DFT results

## Mn₂TaP₂ in I4/mmm, tetragonal
SevenNet-l3i5 (machine-learned potential) results
remark: doubtful: it relaxed to a cell whose proportions differ from the given one's by over 8%
formation energy from the elements: -0.5 eV atom⁻¹

## Be₂Si₂NAs₃ in C2, monoclinic
r²SCAN results
formation energy from the elements: -0.4 eV atom⁻¹

## VZr₂HfTe₈ in P2/m, monoclinic
r2SCAN+rVV10 results
electronic density of states near the Fermi level (within about 0.4 eV): 0.361 states/eV per atom
spin polarization near the Fermi level: 39.37 %
maximum atom-resolved spin moment: 1.884 μ_B

## Sc₄SbTe₄ in I4/m, tetragonal
r²SCAN results
volumetric mass density: 5.332 g/cm³
nearest-neighbor distance averaged over all atoms: 2.875 Å
unit cell dimension a: 9.238 Å
unit-cell parameter c: 5.926 Å
mean Sb-site bond distance (CN = 4): 2.828 Å